RPBE//rev-vdW-DF2 run on the reaction SiHI2* → SiI2* + H* on Si-terminated Mo3Si(110) precovered with 5.9 O per nm², 1.35 nm² cell finished: transition-state destabilisation relative to the clean surface, both energies referenced to the gas (positive = less stable) = 0.72 eV
rev-vdW-DF2 run on reaction Ti(NH3)Cp2* → Ti(NH2)Cp2* + H* on N/Ti-terminated TiN(100) (remark: the barrier may be far too high, as the path may not begin at the reactant's lowest pose) finished: N-H separation at the saddle point for the dissociating bond = 1.35 angstrom, magnitude of the TS imaginary frequency with the slab atoms held fixed = 1389 1/cm, net atomic Bader charges summed over the adsorbate in the transition state = 0.11 e, change in forward activation energy on including zero-point energy = -0.12 eV
HSE06-D3(BJ)//r²SCAN+rVV10 with a CCSD(T) cluster correction run on 4H-SiC(0001), with one H on each top Si atom, etch step (*C)3Si• + FNO(g) → (*C)3SiF + NO(g) (the dangling bond taking F from FNO), 0.98 nm² cell (remark: not checked against measurements; on the hexagonally stacked one of this polytype's two terraces) finished: energy of the separated products relative to the separated reactants = -4.20 eV, E_des of the gaseous product = 0.11 eV
r²SCAN run on amorphous GaZnO_x (Ga/Zn = 1/2), O atom (bonded to 2 Ga and 1 Zn; 3.06 Å from the defect) (the lower in shift of 2 such) at interstitial H (charge +1; as a hydroxyl; nearest metals Zn at 2.4 Å, Zn at 2.5 Å, Ga at 2.6 Å, Zn at 2.7 Å and Ga at 3.4 Å) (remark: not checked against measurements; a learned potential made the glass; includes a lasting rearrangement of the glass; without the cell's charged background, about 0.2 eV higher per unit of positive charge; with the core hole its sign may differ) finished: initial-state O 1s core-level shift (CLS) from the mean O binding energy in the defect-free film = 0.03 eV, initial-state O 1s core-level shift (CLS) from the same atom's binding energy in the pristine structure = -0.03 eV
harmonic transition-state theory on optB88-vdW//rev-vdW-DF2 run on the reaction Al(C2H5)3F* → Al(C2H5)3* + F* on Al-terminated D023-ZrAl3(110) (remark: the same calculation in rev-vdW-DF2 missed its lab check on barriers; further bonds break past the saddle) finished: log10 of the forward rate constant in s⁻¹ at 200 °C = 4.2, log10 of the forward rate constant in s⁻¹ at 300 °C = 5.8, log10 of the forward rate constant in s⁻¹ at 400 °C = 7.0, log10 of the reverse rate coefficient in s⁻¹ per surface site at 300 °C, for unit coverages of the reacting species = 8.1
r²SCAN+rVV10 run on triclinic Ge4Se3S (#2), bromine substituting for sulfur, ordered phase of the alloy finished: Bader charge of the Br atom in charge state +1 = -0.51 e
r²SCAN on PBEsol geometries run on hexagonal ruthenium metal (Ru) (#194), tungsten atoms randomly occupying ruthenium lattice sites, concentration of 3.1 per 100 host sites finished: g(E_F), electronic density of states per atom at the Fermi level = 0.79 states/(eV atom)
DD-PBE0 on HSE06 geometries run on zircon-type hafnium orthosilicate, complex formed by phosphorus substituting for silicon and yttrium substituting for hafnium, charge +1, spin 1/2, about Cs symmetry, nucleus: O with 1 Si at 1.59 Å, 1 Hf at 2.12 Å and 1 Y at 2.35 Å, 2.52 Å from the atom with the most spin finished: isotropic ¹⁷O HFCC = -1.18 MHz, ¹⁷O anisotropic hfi parameter (A∥ − a)/2 = -4.76 MHz, ¹⁷O quadrupolar coupling constant C_Q = -3.10 MHz, N↑ − N↓ in the atom's Voronoi cell = 0.027 electrons
LAK on r²SCAN geometries run on amorphous In-Ga-Zn oxide (In:Ga:Zn = 2:3:1), In atom (bonded to 6 O; to 4 O without the defect; 2.61 Å from the defect) at interstitial H (charge +1; as a hydroxyl; nearest metals Ga at 2.5 Å, In at 2.6 Å, Zn at 2.7 Å, In at 2.8 Å and Ga at 2.8 Å) (remark: such values missed their lab check, which had only other elements; a learned potential made the glass) finished: C_Q (e²qQ/h) of ¹¹⁵In = -263 MHz
DD-r²SCAN run on silicon (Si), complex formed by a substitutional aluminum impurity and a substitutional aluminum impurity, spin state with total moment 0 μB for defect charge 0 and 1 μB for defect charge -1 (remark: such values missed their lab check) finished: vertical emission energy for recombination of a conduction band electron with the defect in charge state 0 = 0.50 eV, vertical photoionization energy for electron emission from charge state -1 = 0.91 eV, vertical emission energy for recombination of a valence band hole with the defect in charge state -1 = 0.24 eV, vertical photoionisation energy for hole release from charge state 0 = 0.65 eV
PBEsol on HSE06 geometries run on monoclinic IGZO (InGaZnO4) (#10), complex formed by lithium substituting for zinc and tungsten substituting for indium, Ga and Zn ordered in rows, charge +1, spin 1/2, on the In site with 6 O at a mean 2.19 Å, about C1 symmetry, nucleus: In with 6 O at 2.14 to 2.26 Å, 3.34 Å from the atom with the most spin (remark: sensitive to the k-mesh) finished: ¹¹⁵In nuclear quadrupole coupling constant = 150 MHz, N↑ − N↓ in the atom's Voronoi cell = 0.025 electrons
ωB97M-V/SMD//B3LYP-D4 run on the aqueous cleavage of the Si-O bond of Si(CH3)(OH)2-OSi(OH)3 (a cluster model of a low-k organosilicate) by HF2⁻ with NH4⁺, 3 further explicit waters, etchant at 1 mol/L, its parts already together, associative path (remark: this method missed its lab check; in ωB97M-V/SMD it lies below a neighboring minimum, so is no barrier from that side) finished: Gibbs free energy change at 25 °C on going from the separated reactants to transition state 4 (breaking of the Si-O bond) = 45.4 kJ/mol
r²SCAN+rVV10 run on Y2Si2O7 with an amorphous structure, reaction Si-O + HF → Si-F + H-O of one molecule with one Si-O bond, at one 1.65 Å bond picked for a low product, with the attacked Si bonded to 4 O, and the leaving O to 1 Si and 2 Y at angles of 92° and 122° to the bond, in the product (remark: a learned potential made the glass; other bonds change too; the molecule falls apart with no barrier) finished: net Bader charge of the silicon atom under attack = 3.22 e, atoms-in-molecules (AIM) net charge of the leaving oxygen = -1.37 e, Bader charge q of the F from the incoming molecule = -0.88 e, Bader charge on the transferred H atom = 0.63 e
RPBE on r²SCAN geometries run on hexagonal tantalum mononitride (TaN) (#187), yttrium substituting for tantalum (remark: not checked against measurements) finished: defect formation energy of dissolved Y, chemical potentials fixed by bulk Y and bulk Ta = 1.47 eV
HSE06 run on hexagonal La2O3 (P-3m1), Sb on La's site, net spin 0 μB at charge +2 and 1 μB at charge +1, in a metastable form at charge +1 (remark: one charge is never the lowest (negative U); the host also self-traps holes; such energies were too low in their lab check) finished: vertical emission energy for recombination of a valence band hole with the defect in charge state +1 = 0.85 eV, vertical photoionisation energy for hole release from charge state +2 = 4.93 eV
PBE0-D3(BJ)/SMD//B3LYP-D4 run on Si-F cleavage by OH⁻(aq) in Si(OH)3-F, 4 extra explicit H2O, [etchant] = 1 M, associative alternative to the lowest pathway found (remark: this method missed its lab check) finished: overall free-energy barrier ΔG‡ (25 °C, largest climb from the reactants or any earlier minimum) = 56.0 kJ/mol